First-principles data

With r2SCAN, we obtain for tetragonal ruthenium titanium germanide (Ru2TiGe) (P4/mmm, #123) an electric field gradient Vzz at Ru of 3.91 ×10²¹ V/m², a (Vxx − Vyy)/Vzz at the Ru site of 0.59, an absolute value of the nuclear quadrupole coupling constant of ruthenium of 43.5 MHz, a highest-frequency Ru NQR line of 12.3 MHz, an electric field gradient Vzz at Ti of -2.67 ×10²¹ V/m² and a (Vxx − Vyy)/Vzz at the Ti site of 0.00.
With r2SCAN+rVV10 shifted to the HSE06 gap, we obtain for Ba2NBr (R-3m) a static refractive index n(0) of 2.21, an ion-clamped dielectric constant of 4.88, a RI at 589 nm of 2.39, an optical anisotropy Δn in the long-wavelength limit of 0.006, an optical anisotropy Δn (589 nm) of 0.006 and an energy at which direct absorption first reaches 1 per micrometre of 2.41 eV.